Calculated properties

Formula	System	Method	Remark	Result
GaSb (F-43m) at a substitutional S doping level of 2.7×10²⁰ cm⁻³ (Sb-site dopant fraction x = 1.56%)	periodically repeated neutral impurity, at the pure host's r2SCAN+rVV10 lattice constants, SOC not included	TASK on r2SCAN geometries	not checked against measurements	theoretical forbidden energy gap of the dopant-free host 0.906 eV
In-site-doped In$_{2}$O$_{3}$ (Ia-3) with [Tl]/([Tl] + [In]) = 1.56% (4.8×10²⁰ cm⁻³)	neutral impurity under periodic boundary conditions, site surrounded by 6 O, site-symmetry group 2, cell held at the undoped r2SCAN lattice, without spin-orbit coupling	LAK on r2SCAN geometries	not checked against measurements	theoretical forbidden energy gap of the dopant-free host 1.917 eV
InGaZnO4 (R3m) with Br on 1.56% of the O sites (7.7×10²⁰ cm⁻³)	crystal with Ga and Zn in separate layers, periodic array of neutral dopants, site beside 1 Ga and 3 Zn, at the undoped r2SCAN lattice, no spin-orbit coupling	r²SCAN	not checked against measurements	theoretical forbidden energy gap of the dopant-free host 1.746 eV
wz-CdSe (P6_3mc) with Al substituting on 6.25% of the Cd sites, 1.1×10²¹ cm⁻³	periodically repeated neutral impurity, at the pure host's r2SCAN+rVV10 lattice constants, SOC not included	r²SCAN	not checked against measurements	theoretical forbidden energy gap of the dopant-free host 1.120 eV
InAlP2 (P-4m2) with Be on 6.25% of the Al sites (6.8×10²⁰ cm⁻³)	ordered alloy, periodic array of neutral dopants, at the undoped r2SCAN lattice, no spin-orbit coupling	TASK on r2SCAN geometries	not checked against measurements; the band edge that is followed isn't the host's outermost in this method	theoretical forbidden energy gap of the dopant-free host 2.574 eV
Zn2SnO4 (P4122) with Mo on 12.5% of the Sn sites (1.5×10²¹ cm⁻³)	periodic array of neutral dopants, at the undoped r2SCAN lattice, no spin-orbit coupling	HSE06 on r2SCAN geometries	not checked against measurements	theoretical forbidden energy gap of the dopant-free host 3.226 eV
MgZnO2 (Pmc21) with H on 1.56% of the O sites (6.6×10²⁰ cm⁻³)	ordered alloy, periodic array of neutral dopants, site beside 2 Mg and 2 Zn, at the undoped r2SCAN lattice, site symmetry m, no spin-orbit coupling	r²SCAN	not checked against measurements	theoretical forbidden energy gap of the dopant-free host 2.659 eV
cadmium-doped germanium (Fd-3m) with a substitutional dopant concentration of 3.4×10²⁰ cm⁻³ (0.781 at.%)	periodic charge-neutral doping, pristine r2SCAN lattice constants, SOC not included, using the L-valley conduction band edge	r²SCAN	not checked against measurements; the band edge that is followed isn't the host's outermost in this method	theoretical forbidden energy gap of the dopant-free host 0.448 eV
β-Ga2O3 (C2/m) with Mn on 8.33% of the Ga sites (3.2×10²¹ cm⁻³)	periodic array of neutral dopants, site beside 6 O, at the undoped r2SCAN lattice, site symmetry m, no spin-orbit coupling	TASK on r2SCAN geometries	not checked against measurements	theoretical forbidden energy gap of the dopant-free host 4.060 eV
cubic SrTiO$_{3}$ (Pm-3m) with a 6.25% Ge fraction on the Ti sublattice (1.0×10²¹ cm⁻³)	periodic dopants in the neutral charge state, lattice vectors of the r2SCAN-relaxed undoped host, spin-orbit effects omitted	TASK on r2SCAN geometries	not checked against measurements	theoretical forbidden energy gap of the dopant-free host 2.707 eV; theoretical HOMO–LUMO gap of the doped supercell over the sampled k-points 2.725 eV
2H-MoSe$_{2}$ (space group P63/mmc) doped with 2.0×10²¹ cm⁻³ iodine occupying 6.25% of the selenium sites	periodically doped bulk layered solid, neutral dopants, cell held at the pristine r2SCAN+rVV10 size and shape, no spin-orbit interaction	LAK on r2SCAN+rVV10 geometries	not checked against measurements	theoretical forbidden energy gap of the dopant-free host 1.062 eV
InGaZnO4 (R3m) with Te on 11.1% of the In sites (1.4×10²¹ cm⁻³)	crystal with Ga and Zn in separate layers, periodic array of neutral dopants, at the undoped r2SCAN lattice, site symmetry m, no spin-orbit coupling	TASK on r2SCAN geometries	not checked against measurements	theoretical forbidden energy gap of the dopant-free host 2.672 eV
InAs (F-43m) with Mn on 3.12% of the In sites (5.6×10²⁰ cm⁻³)	periodic array of neutral dopants, at the undoped r2SCAN+rVV10 lattice, no spin-orbit coupling	LAK on r2SCAN geometries	not checked against measurements	theoretical forbidden energy gap of the dopant-free host 0.593 eV
Fd-3m diamond containing 1.4×10²¹ cm⁻³ of substitutional Bi (0.781% of all C sites)	periodic dopants in the neutral charge state, lattice vectors of the r2SCAN-relaxed undoped host, spin-orbit effects omitted	TASK on r2SCAN geometries	not checked against measurements	theoretical forbidden energy gap of the dopant-free host 4.302 eV